Computed values

MgNiO2 in C2/m, monoclinic, -0.75% biaxial strain in the (001) plane | DFT (PBE) (remark: doubtful) | V/N: 9.3 Å3/atom